Task: estimate the PBEsol ΔSCF on r²SCAN+rVV10 geometries result for an O atom (bonded to O and Si of the surface) of adsorbed atomic O on dried amorphous SiO2, with strained, exposed Si and 1.4 free OH per nm² (coverage 0.69 per nm²) (remark: its lab check passed, but had no case like this; one small patch, and a learned potential made the glass; the surface is metastable, as it has a lower form; a bond of the surface opens; less sure, as electrons probably drifted into a level that the hole pulls down).
Answer: O 1s BE (vs. E_vac of the adsorbate-free surface, one-point calibration to experiment) 539.44 eV and O 1s binding energy shift relative to the substrate peak 1.26 eV